According to r2SCAN meta-GGA, LaYPd<sub>4</sub>Sn<sub>2</sub> (R-3m) has a number of electrons in occupied 4d states per Pd atom of 9.3, a normalized first moment of the occupied Pd 4d projected density of states about E<sub>F</sub> of -3.25 eV, a number of electrons in occupied 5s states per Sn atom of 1.3, a normalized first moment of the occupied Sn 5s projected density of states about E<sub>F</sub> of -7.94 eV, a number of electrons in occupied 5p states per Sn atom of 2.9 and a normalized first moment of the occupied Sn 5p projected density of states about E<sub>F</sub> of -2.97 eV.

At the r2SCAN meta-GGA level, Ni<sub>7</sub>Au<sub>2</sub> (P-31m) shows a ρ × λ (worst axis) of 8.00 ×10⁻¹⁶ Ω m² and a degree of spin polarization of the current of 60 %.

According to r2SCAN meta-GGA, La<sub>5</sub>AgSi<sub>3</sub> (P-62m) has a N_5d(E<sub>F</sub>) of La in states/(eV·La atom) of 0.55, a N_4f(E<sub>F</sub>) of La in states/(eV·La atom) of 0.049, a N_4d(E<sub>F</sub>) of Ag in states/(eV·Ag atom) of 0.015 and a N_3p(E<sub>F</sub>) of Si in states/(eV·Si atom) of 0.14.

At the r2SCAN meta-GGA level, Ca<sub>2</sub>AgAl<sub>2</sub> (C2/m) shows an elastic tensor component C<sub>44</sub> of 29.4 GPa, an elastic tensor component C<sub>55</sub> of 18.4 GPa, an elastic tensor component C<sub>66</sub> of 25.2 GPa, an elastic tensor component C<sub>15</sub> of -3.4 GPa, an elastic tensor component C<sub>25</sub> of 4.9 GPa and an elastic tensor component C<sub>35</sub> of 0.3 GPa.